1. W (space group Pm-3n), +1% uniaxial strain along [110]: r2SCAN density of states within about 0.2 eV of the Fermi energy 0.288 states/eV per atom, strain energy 1.635 meV per atom, σ (uniaxial, tension positive) 3.210 GPa